Eu on ZnO(000-1); r2SCAN with HSE06 band edges (remark: this method failed its lab check); electron injection barrier: -0.34 eV; hole injection barrier: 2.84 eV